Simulation summary

Compound	Space group	Method	Formation energy [eV/atom]
NaLiZnO2	P3m1	PBEsol	-1.58
orthorhombic BePb4S5	Immm	PBEsol	-0.44